Simulation summary

Calculations on ZnBeSiO4 (I-4) with r2SCAN yield a volume of 10.2 Å³/atom.
Calculations on Ru11TcO47Br (P1) with optB86b-vdW yield an energy of formation of -0.79 eV/atom.
With r2SCANh, we obtain for Cu16ZnGa15Se16S15At (P1) a net moment of 0.00 μB/atom.
Calculations on Rb31BaAcTi7O32 (P1) with r2SCANh yield an energy of formation of -2.20 eV/atom.
With r2SCAN, we obtain for Os2GeSi2 (Pbcn) a net moment of 0.00 μB/atom.
With RPBE, we obtain for the (001) surface of TiFe24Zn7 (Cm) an adsorption energy of C by RPBE of 3.08 eV, an adsorption energy of O by RPBE of -0.70 eV and an adsorption energy of C less that of O by RPBE of 3.79 eV.
Calculations on TeSe2 (P-3m1) with r2SCAN+rVV10 yield a density of 5.76 g/cm³, an energy above competing phases of 12 meV/atom and a cohesive energy of 2.64 eV/atom.
Calculations on Sc4Mg11Si (P-6m2) with r2SCAN yield a shear modulus of 26 GPa and a Young's modulus of 65 GPa.
With r2SCAN, we obtain for Zn4Ti3Ge3O16 (P1) (remark: without LO-TO splitting) a top optical phonon of 804 cm-1.
Calculations on the IrPdGa2(221) surface (Fm-3m) with r2SCAN yield a work function of 4.58 eV.
With r2SCAN, we obtain for Cu24Al7Sb (Pm-3m) a net moment of 0.00 μB/atom.
With r2SCAN+DMFT at 600 K with a fixed double counting, paramagnetic, we obtain for MnFeSi (P-62m) (double counting: fixed, kelvin: 600) a paramagnet's gap by DMFT of 0.0 eV, a paramagnet's largest lasting local moment along one axis by DMFT of 2.52 μB and a largest instantaneous local moment along one axis by DMFT of 2.93 μB.
With r2SCAN, we obtain for Ba2CeO4 (I4/mmm) a bulk modulus of 96 GPa.
Calculations on a neutral Ni monovacancy (V_Ni) in W2NiPt3 (P21/m) (in the nickel-rich limit) with r2SCAN yield a defect formation energy of 1.89 eV.
With r2SCAN, we obtain for Li2Ga2TiGeO8 (P212121) a bulk modulus of 147 GPa.
With r2SCAN+U, we obtain for Mn2WO6 (P42/mnm) a volume of 10.8 Å³/atom.